| crystal | symmetry | case | functional | remark | defect-induced change in the 4f binding energy of one hafnium atom 2.7 Å from the center of the defect (initial-state model, relative to the perfect crystal) [eV] | defect-induced change in the 4f binding energy of one hafnium atom 3.3 Å from the center of the defect (initial-state model, relative to the perfect crystal) [eV] | defect-induced change in the 4f binding energy of one hafnium atom 3.4 Å from the center of the defect (initial-state model, relative to the perfect crystal) [eV] |
|---|---|---|---|---|---|---|---|
| ordered Hf0.5Zr0.5O2 | No. 7 | La_Zr–Vac_O, ferroelectric orthorhombic phase with alternating (001) planes of Hf and Zr, q = -3, at the O site neighboring 2 Zr at 2.04–2.16 Å and 1 Hf at 2.13 Å | r²SCAN | such values missed their lab check, which had only other elements; the frozen core may make Hf's shifts 10 to 20% too large | -0.84 | -0.54 | -0.69 |